compound; symmetry; system; method; remark; result
BN; F-43m; primary N recoil, E_PKA = 29.7 eV, one run, T = 0 K, 184 atoms, CN = 4 (B), initial velocity ≈3° off [110] and 33° off the PKA→bonded neighbor vector, impact parameter b = 0.1 Å to N 2.5 Å ahead; RPBE on r²SCAN geometries; not checked against measurements; highest potential energy of any trajectory frame, referenced to the ideal crystal 23.36 eV
GaN (gallium nitride); P63mc; primary N recoil, wurtzite phase, 74 eV PKA bonded to 4 Ga, 192 atoms, T = 0 K, launched ~3° off [000-1] and 3° off the vector to a bonded neighbor, aimed to miss the Ga atom 1.9 Å ahead by 0.1 Å, one MD run; PBEsol on r²SCAN geometries; "not checked against measurements; the pseudopotentials are a few % off in the closest collision"; highest potential energy of any trajectory frame, referenced to the ideal crystal 60.33 eV
Sb2Te3; -; recoiling Te atom, tetradymite structure, bonded to 3 Sb, 140-atom cell at 0 K, at r2SCAN+rVV10's lattice, kicked along [-1 0.34 0.66 -0.45], 100° from pointing at a bonded neighbour, on a line that passes 1.7 Å from the Te atom 3.5 Å ahead, one trajectory after a recoil of 17.2 eV; r²SCAN molecular dynamics; -; "potential energy relative to the perfect crystal at 77.66 fs 6.75 eV; potential energy relative to the perfect crystal at 116.51 fs 7.72 eV; potential energy relative to the perfect crystal at 176.63 fs 11.94 eV; potential energy relative to the perfect crystal at 266.63 fs 9.95 eV; potential energy relative to the perfect crystal at 394.13 fs 8.86 eV; potential energy relative to the perfect crystal at 589.13 fs 7.11 eV"
InGaZnO4 (indium gallium zinc oxide); -; primary O recoil, layered, ordered Ga/Zn sites, lattice constants b < a < c, 1 Ga + 3 In neighbours, 182 atoms, T = 0 K, PKA direction [1 -0.25 -0.31], 65° from the nearest bond direction, impact parameter 0.7 Å on the O atom 4.5 Å along the path, single run with E_PKA = 13.1 eV; r²SCAN; "not checked against measurements; may be off, as a trajectory didn't conserve energy well; may depend on the k-points and the cell's size"; highest potential energy of any trajectory frame, referenced to the ideal crystal 10.18 eV